DFT-PBE run on Si4Ge3Sn (space group R3m), Mg(Sn), 1-in-4 replacement finished: lattice constant a = 4.012 Å, cell length c = 40.19 Å, mean distance between the dopant and its 4 nearest neighbours = 2.578 Å, lattice volume change on a per-atom basis = -0.572 %